DFT results

We ran r2SCAN meta-GGA on Cu at the Σ11 (332)[1-10] symmetric tilt grain boundary in bcc Mo (substituting on the most open Mo site, one solute atom per 0.93 nm²) (remark: this method missed its lab check) and found that its E_seg vs. substitutional solute in bulk Mo (E_seg < 0: segregation favored) is -0.26 eV.
When F impurity at the coincidence interface of (110)-oriented Mo and (0001)-oriented Ti (1 solute per 1.05 nm², 15:14 surface unit cell match, twist angle 0.4°, Ti strain 1.4% and -0.6%) is calculated with RPBE (remark: not checked against measurements; an idealized interface, with no sites tried inside the Ti; the partner has distorted; a lower, rearranged form isn't counted), the solute segregation energy to the lowest-energy site from a substitutional site in bulk Mo (negative if bound) is -4.47 eV.
When Al at the coincidence boundary between Mo (110) and TiN (001) (substitutional at the most loosely packed Mo site, 0.84 nm² per solute, 12:10 supercell matching, rotation 26.2°, in-plane strain in TiN of -1.9% and -4.1%) is calculated with r2SCAN meta-GGA (remark: not checked against measurements; an idealized interface, with no sites tried inside the TiN), the E_seg vs. substitutional solute in bulk Mo (E_seg < 0: segregation favored) is 0.34 eV.
When Cu at the coincidence interface of Mo(110) with bcc Ta(110) (substituting for Mo 1.3 Å from the interface plane, one solute atom per 0.63 nm², matched at 9:8 surface cells, rotated by 19.5°, Ta strained by 1.1% and 1.1%) is calculated with r2SCAN meta-GGA (remark: not checked against measurements; an idealized interface, with no sites tried inside the Ta; an atom of the conductor has entered the other material), the E_seg vs. substitutional solute in bulk Mo (E_seg < 0: segregation favored) is 0.21 eV.
We ran RPBE on Mn at the Mo(110)/α-quartz SiO2(0001) coincidence interface with O-terminated SiO2 (areal solute density 1/1.19 nm⁻², commensurate 17:6 surface cells, θ = 4.7°, ε(SiO2) = -0.9%, -4.3%) (remark: not checked against measurements; an idealized interface, with no sites tried inside the SiO2; the partner has distorted) and found that its solute segregation energy to the lowest-energy site from a substitutional site in bulk Mo (negative if bound) is -0.70 eV.
When Ta at the coincidence interface of Mo(110) with Ta-terminated WC-type TaN(0001) (substituting on the most compressed Mo site, one solute atom per 1.05 nm², matched at 15:14 surface cells, rotated by 0.4°, TaN strained by 1.4% and -0.7%) is calculated with r2SCAN meta-GGA (remark: not checked against measurements; an idealized interface, with no sites tried inside the TaN), the E_seg vs. substitutional solute in bulk Mo (E_seg < 0: segregation favored) is 0.04 eV.